| formula | symmetry | system | measured | functional | remark | result |
|---|---|---|---|---|---|---|
| PdWS₄ | Imma, no. 74 | - | - | PET-OMat-S (machine-learned potential) | - | mean atomic volume 20.4 Å³/atom |
| stishovite (silica) | P4₂/mnm, no. 136 | - | formation enthalpy = -874.4 kJ/mol (stishovite, 298 K) | revPBE | - | E_f -2.41 eV per atom |
| AgNiAsCl | R3m, no. 160 | +0.75% biaxial strain in the (0001) plane | - | DFT (PBEsol) | - | εzz (z normal to the (0001) plane) -0.546 % |
| Li₆MgF₈ | Fm-3m, no. 225 | +1% biaxial strain in the (110) plane | - | HSE06@PBE | - | theoretical minimum direct band gap 10.60 eV |
| CdHgZnS3 | P3m1 | - | - | DFT (PBE) | - | ΘD (elastic) 219.5 K |
| MnFeCoNi | Pmm2, no. 25 | - | - | r2SCAN meta-GGA | doubtful: it includes the strain energy of another functional's geometry | E_f 0.12 eV per atom |
| ordered Sn₀.₀₆₂₅Si₀.₄₃₇₅Ge₀.₅ | P-4m2, no. 115 | - | - | DFT (PBEsol) | - | cell parameter a 3.978 Å; cell length c 22.47 Å; mass density 4.186 g cm⁻³; average nearest-neighbor distance ⟨dNN⟩ 2.424 Å; shortest bond length from Si to its first coordination sphere 2.406 Å; maximum distance from Si to its first-shell neighbors 2.418 Å |
| L12 AlCo₃ | - | - | - | MACE-MPA-0 (machine-learned potential) | - | E_f -0.18 eV per atom |
| Ba₂FeTaO₆ (barium iron tantalate) | P4/mmm, no. 123 | +3% shear strain between [001] and [110] | - | LDA+U | - | mean density of states in a window of roughly ±0.2 eV centred on EF 0.045 states/eV per atom; spin polarisation of the electronic states near the Fermi level 26.91 %; maximum spin magnetic moment on a single atom 4.138 μ_B |
| La₂ScAlO₆ | R-3, no. 148 | +0.8% biaxial strain in the (0001) plane | - | DFT (PBEsol) | doubtful | average electron effective mass 2.25 mₑ |
| GeSiO4 | I41md | -1% uniaxial strain along [110] | - | DFT (PBEsol) | - | cell parameter a 6.082 Å; cell length c 5.583 Å; mass density 5.299 g cm⁻³; average nearest-neighbor distance ⟨dNN⟩ 1.791 Å; shortest bond length from Si to its first coordination sphere 1.767 Å; maximum distance from Si to its first-shell neighbors 1.855 Å |
| CdTe₂ | Pa-3, no. 205 | - | - | MACE-MPA-0+D3(BJ) (machine-learned potential) | - | Hill-averaged shear modulus GH 14.06 GPa; isotropic Young's modulus in the Voigt–Reuss–Hill (VRH) scheme 37.95 GPa; second-order elastic constant C11 63.48 GPa; second-order elastic constant C12 31.26 GPa; second-order elastic constant C44 12.84 GPa; νH 0.349 |
| ordered Hf₀.₅Ti₀.₅Si₂ | Amm2, no. 38 | -3% biaxial strain in the (001) plane | - | PW91 | - | mean density of states in a window of roughly ±0.2 eV centred on EF 0.238 states/eV per atom; E(ε) − E(0) 27.51 meV atom⁻¹; ⟨σ∥⟩ (tension positive) -10.04 GPa |
| ordered MoSe₀.₅Te₁.₅ | P3m1, no. 156 | +1.5% uniaxial strain along [11-20], other dimensions held | - | rev-vdW-DF2 | - | E(ε) − E(0) 2.074 meV atom⁻¹; uniaxial stress (+ tensile, − compressive) 1.923 GPa |
| ordered In₀.₇₅Ga₀.₂₅Se₀.₅S₀.₅ | P3m1, no. 156 | +3% biaxial strain in the (0001) plane, other dimensions held | - | DFT-LDA | doubtful: the gap is so narrow that the bands may be inverted | mh* (harmonic average over directions) 0.280 mₑ |
| NbO₂ (niobium dioxide) | I4₁/amd, no. 141 | +1.5% biaxial strain in the (001) plane | unstrained NbO2 (tetragonal, I41/a): density = 5.9 g/cm³ (theoretical density) | DFT (PBEsol) | - | cell parameter a 4.062 Å; cell length c 8.667 Å; mass density 5.801 g cm⁻³; average nearest-neighbor distance ⟨dNN⟩ 2.031 Å; shortest bond length from Nb to its first coordination sphere 2.031 Å; maximum distance from Nb to its first-shell neighbors 2.125 Å |
| ordered Sn₁.₅Ge₀.₅SiN₄ | Pm, no. 6 | +0.75% biaxial strain in the (001) plane | - | DFT (PBE) | - | theoretical band gap Eg 1.20 eV |
| InGaS2 | P-6m2 | - | - | GW (G₀W₀@PBE) | - | theoretical band gap Eg 1.94 eV |
| TiSi₃C₄ | P-4m2, no. 115 | - | - | HSE06 hybrid DFT | - | theoretical minimum direct band gap 2.234 eV |
| wurtzite-derived zinc silicon nitride | - | -1.5% uniaxial strain along [100] | - | DFT (PBEsol) | - | mean atomic volume 10.2 Å³/atom |
| PdRuSi | P-62m, no. 189 | +2% biaxial strain in the (0001) plane, other dimensions held | - | DFT (PBE) | - | mean density of states in a window of roughly ±0.2 eV centred on EF 0.999 states/eV per atom; spin polarisation of the electronic states near the Fermi level -2.70 %; maximum spin magnetic moment on a single atom 0.073 μ_B |
| TiSnSe₄ | P-3m1, no. 164 | - | - | PBE+rVV10L | doubtful: it includes the strain energy of another functional's geometry | E_f -0.69 eV per atom |
| ordered HfS₀.₅Se₀.₅Te | P3m1, no. 156 | - | - | optB88-vdW | - | mean density of states in a window of roughly ±0.2 eV centred on EF 0.144 states/eV per atom |
| TiHf2NbSi4 | Pmmm | - | - | LAK | - | mean density of states in a window of roughly ±0.2 eV centred on EF 0.470 states/eV per atom |